Calculated properties

Task: estimate the DFT-r2SCAN result for Ti<sub>4</sub>NbS<sub>8</sub> [R-3m] (remark: metallic, and in good metals electrons carry most of the heat).
Answer: K/G 1.51, longitudinal wave velocity 6.50 km s⁻¹, shear-wave speed c<sub>s</sub> 3.86 km s⁻¹, mean sound speed 4.27 km s⁻¹, Debye temperature (Θ<sub>D</sub>) 484 K and amorphous limit of the lattice thermal conductivity 1.1 W/m-K

Q: What does r²SCAN+rVV10 give for C<sub>6</sub>H<sub>8</sub>N<sub>12</sub>Zn [P-1]?
A: The K/G is 2.57, the longitudinal wave velocity is 3.73 km s⁻¹, the shear-wave speed c<sub>s</sub> is 1.89 km s⁻¹, the mean sound speed is 2.12 km s⁻¹, the Debye temperature (Θ<sub>D</sub>) is 291 K and the amorphous limit of the lattice thermal conductivity is 0.89 W/m-K.

Task: estimate the DFT-r2SCAN result for TiNb<sub>14</sub>In [P4/mmm] (remark: metallic, and in good metals electrons carry most of the heat).
Answer: K/G 4.26, longitudinal wave velocity 5.10 km s⁻¹, shear-wave speed c<sub>s</sub> 2.16 km s⁻¹, mean sound speed 2.44 km s⁻¹, Debye temperature (Θ<sub>D</sub>) 276 K and amorphous limit of the lattice thermal conductivity 0.76 W/m-K

Q: What does DFT-r2SCAN give for Y<sub>2</sub>Ru<sub>3</sub>Al [P6<sub>3</sub>/mmc] (remark: metallic, and in good metals electrons carry most of the heat)?
A: The K/G is 3.24, the longitudinal wave velocity is 5.06 km s⁻¹, the shear-wave speed c<sub>s</sub> is 2.37 km s⁻¹, the mean sound speed is 2.66 km s⁻¹, the Debye temperature (Θ<sub>D</sub>) is 302 K and the amorphous limit of the lattice thermal conductivity is 0.79 W/m-K.

Task: estimate the DFT-r2SCAN result for Ag<sub>2</sub>Au<sub>8</sub>Sn [C2/m] (remark: metallic, and in good metals electrons carry most of the heat).
Answer: K/G 6.16, longitudinal wave velocity 3.13 km s⁻¹, shear-wave speed c<sub>s</sub> 1.14 km s⁻¹, mean sound speed 1.30 km s⁻¹, Debye temperature (Θ<sub>D</sub>) 148 K and amorphous limit of the lattice thermal conductivity 0.44 W/m-K

Q: What does DFT-r2SCAN give for BaGeSi [Pmmm] (remark: metallic, and in good metals electrons carry most of the heat)?
A: The K/G is 1.71, the longitudinal wave velocity is 3.76 km s⁻¹, the shear-wave speed c<sub>s</sub> is 2.16 km s⁻¹, the mean sound speed is 2.39 km s⁻¹, the Debye temperature (Θ<sub>D</sub>) is 234 K and the amorphous limit of the lattice thermal conductivity is 0.49 W/m-K.

Q: What does DFT-r2SCAN give for CaMnCoP<sub>2</sub> [I-4m2] (remark: metallic, and in good metals electrons carry most of the heat)?
A: The K/G is 1.58, the longitudinal wave velocity is 5.06 km s⁻¹, the shear-wave speed c<sub>s</sub> is 2.97 km s⁻¹, the mean sound speed is 3.29 km s⁻¹, the Debye temperature (Θ<sub>D</sub>) is 388 K and the amorphous limit of the lattice thermal conductivity is 0.96 W/m-K.

Q: What does r²SCAN+rVV10 give for La<sub>5</sub>Y<sub>3</sub>As<sub>8</sub> [R-3m] (remark: metallic, and in good metals electrons carry most of the heat)?
A: The K/G is 1.56, the longitudinal wave velocity is 4.89 km s⁻¹, the shear-wave speed c<sub>s</sub> is 2.87 km s⁻¹, the mean sound speed is 3.19 km s⁻¹, the Debye temperature (Θ<sub>D</sub>) is 314 K and the amorphous limit of the lattice thermal conductivity is 0.65 W/m-K.